Simulation summary

r2SCAN+rVV10 run on OsO2F (P2_12_12_1) finished: ρ_calc = 8.24 g cm⁻³, E_hull (compound itself excluded from the hull) = 30 meV per atom, cohesive energy = 5.16 eV atom⁻¹
DFT (r2SCAN) run on antifluorite Na2Se (Fm-3m) finished: ρ_calc = 2.66 g cm⁻³, E_hull (compound itself excluded from the hull) = -242 meV per atom, cohesive energy = 2.83 eV atom⁻¹; vs observed: density = 2.625 g/cm³ (283 K), cohesive energy = 2.72 eV per atom (heats of formation)
r2SCAN+D4 run on C4N5S3Cl3 (P21/m) finished: ρ_calc = 2.08 g cm⁻³, E_hull (compound itself excluded from the hull) = 256 meV per atom
DFT (r2SCAN) run on Re3W2B2 (C2/c) finished: ρ_calc = 18.10 g cm⁻³, E_hull (compound itself excluded from the hull) = 44 meV per atom, cohesive energy = 7.50 eV atom⁻¹, total density of states (TDOS) at E_F = 0.38 per eV per atom
DFT (r2SCAN) run on PbMnLa (P4/nmm) finished: ρ_calc = 8.10 g cm⁻³, E_hull (compound itself excluded from the hull) = 74 meV per atom, cohesive energy = 3.79 eV atom⁻¹, total density of states (TDOS) at E_F = 0.08 per eV per atom
DFT (r2SCAN) run on La5Ge3As (P6_3/mcm) finished: ρ_calc = 6.12 g cm⁻³, E_hull (compound itself excluded from the hull) = 125 meV per atom, cohesive energy = 4.84 eV atom⁻¹, total density of states (TDOS) at E_F = 0.05 per eV per atom
DFT-PBE run on CaIr2B (P6222) finished: ρ_calc = 11.37 g cm⁻³, E_hull (compound itself excluded from the hull) = 270 meV per atom, cohesive energy = 6.04 eV atom⁻¹, total density of states (TDOS) at E_F = 0.91 per eV per atom
DFT (r2SCAN) run on YLaN2 (R-3m) finished: ρ_calc = 6.40 g cm⁻³, E_hull (compound itself excluded from the hull) = 43 meV per atom, cohesive energy = 6.10 eV atom⁻¹
DFT (r2SCAN) run on AcCo2As2 (I4/mmm) finished: ρ_calc = 8.86 g cm⁻³, E_hull (compound itself excluded from the hull) = 92 meV per atom, cohesive energy = 4.45 eV atom⁻¹, total density of states (TDOS) at E_F = 0.68 per eV per atom
DFT (r2SCAN) run on K2PdF4 (potassium tetrafluoropalladate(II)) (P4/mmm) finished: ρ_calc = 3.40 g cm⁻³, E_hull (compound itself excluded from the hull) = -36 meV per atom, cohesive energy = 3.72 eV atom⁻¹
r2SCAN+rVV10 run on LiAsF6·H2O (Imma) finished: ρ_calc = 3.09 g cm⁻³, E_hull (compound itself excluded from the hull) = -2 meV per atom, cohesive energy = 3.80 eV atom⁻¹
r2SCAN+rVV10 run on KCaBi (Pnma) finished: ρ_calc = 4.29 g cm⁻³, E_hull (compound itself excluded from the hull) = -62 meV per atom, cohesive energy = 2.77 eV atom⁻¹
DFT (r2SCAN) run on CoYC (P4_2/mmc), no spin finished: ρ_calc = 5.91 g cm⁻³, cohesive energy = 5.80 eV atom⁻¹, total density of states (TDOS) at E_F = 0.68 per eV per atom
DFT-PBE run on Zr2O3 (zirconium sesquioxide) (Pnma), no spin finished: ρ_calc = 6.74 g cm⁻³, cohesive energy = 7.37 eV atom⁻¹, total density of states (TDOS) at E_F = 0.34 per eV per atom
DFT (r2SCAN) run on Cu2Sb (P4/nmm) finished: ρ_calc = 8.53 g cm⁻³, total density of states (TDOS) at E_F = 0.267 per eV per atom; vs observed: density = 8.339 g/cm³
DFT-PBE run on CsCl-type HgPr finished: ρ_calc = 9.81 g cm⁻³, E_hull (compound itself excluded from the hull) = -144 meV per atom, total density of states (TDOS) at E_F = 1.10 per eV per atom
DFT (r2SCAN) run on ThFeCo3B (P6/mmm) finished: ρ_calc = 10.30 g cm⁻³, E_hull (compound itself excluded from the hull) = 61 meV per atom, cohesive energy = 5.40 eV atom⁻¹, total density of states (TDOS) at E_F = 0.55 per eV per atom
r2SCAN+rVV10 run on BaNiF6 (R-3m) finished: ρ_calc = 4.88 g cm⁻³, E_hull (compound itself excluded from the hull) = -141 meV per atom, cohesive energy = 4.38 eV atom⁻¹
r2SCAN+rVV10 run on MoCl3 (molybdenum trichloride) (R-3) finished: ρ_calc = 3.64 g cm⁻³, E_hull (compound itself excluded from the hull) = -89 meV per atom, cohesive energy = 3.75 eV atom⁻¹; vs observed: MoCl3 (monoclinic): density = 3.74 g/cm³ (298 K)
r2SCAN+rVV10 run on NiMnP2 (P2_1/m) finished: ρ_calc = 6.12 g cm⁻³, E_hull (compound itself excluded from the hull) = 31 meV per atom, cohesive energy = 4.40 eV atom⁻¹, total density of states (TDOS) at E_F = 0.39 per eV per atom
DFT (r2SCAN) run on GaPt (Pm-3m) finished: ρ_calc = 14.82 g cm⁻³, cohesive energy = 4.75 eV atom⁻¹, total density of states (TDOS) at E_F = 0.345 per eV per atom
DFT (r2SCAN) run on Co9S8 (nonacobalt octasulfide) (Fm-3m) finished: ρ_calc = 5.70 g cm⁻³, E_hull (compound itself excluded from the hull) = 16 meV per atom, cohesive energy = 4.32 eV atom⁻¹, total density of states (TDOS) at E_F = 0.30 per eV per atom; vs observed: density = 5.34 g/cm³ (pentlandite, X-ray cell), cohesive energy = 4.23 eV per atom
DFT (r2SCAN) run on YIrGe2 (Immm) finished: ρ_calc = 9.35 g cm⁻³, E_hull (compound itself excluded from the hull) = -29 meV per atom, cohesive energy = 5.63 eV atom⁻¹, total density of states (TDOS) at E_F = 0.29 per eV per atom
DFT-PBE run on Rh2LiB2 (Fddd) finished: ρ_calc = 5.70 g cm⁻³, E_hull (compound itself excluded from the hull) = 136 meV per atom, cohesive energy = 5.42 eV atom⁻¹, total density of states (TDOS) at E_F = 0.20 per eV per atom
DFT (r2SCAN) run on LuPbS2 (R-3m) finished: ρ_calc = 7.47 g cm⁻³, cohesive energy = 4.75 eV atom⁻¹, total density of states (TDOS) at E_F = 0.249 per eV per atom
DFT (r2SCAN) run on FeScC2 (P4/nmm) finished: ρ_calc = 5.00 g cm⁻³, E_hull (compound itself excluded from the hull) = 37 meV per atom, cohesive energy = 6.27 eV atom⁻¹, total density of states (TDOS) at E_F = 0.27 per eV per atom
r2SCAN+U run on CoNi4O5 (I4/m) finished: ρ_calc = 6.71 g cm⁻³, E_hull (compound itself excluded from the hull) = 3 meV per atom
DFT (r2SCAN) run on Rb2SnH6 (Fm-3m) finished: ρ_calc = 3.15 g cm⁻³, cohesive energy = 2.15 eV atom⁻¹
DFT (r2SCAN) run on RbScW2O8 (rubidium scandium double tungstate) (P-3m1) finished: ρ_calc = 4.68 g cm⁻³, E_hull (compound itself excluded from the hull) = 6 meV per atom, cohesive energy = 6.31 eV atom⁻¹
r2SCAN+U run on CoFe2CrO6 (R3) finished: ρ_calc = 5.49 g cm⁻³, E_hull (compound itself excluded from the hull) = 49 meV per atom
r2SCAN+D4 run on As2TeSe2 (P1) finished: ρ_calc = 4.75 g cm⁻³, E_hull (compound itself excluded from the hull) = 49 meV per atom
DFT (r2SCAN) run on W11Pr4Ra9O48 (P1), no spin finished: ρ_calc = 7.30 g cm⁻³